First-principles data

Ti-W compound Ti2W5 (C2/m), [010] axis strained by +1.6%, remaining dimensions unchanged | DFT-r2SCAN | mean nearest-neighbour distance 2.725 Å | min. Ti–1NN distance 2.759 Å | maximum first-shell bond length around titanium 3.224 Å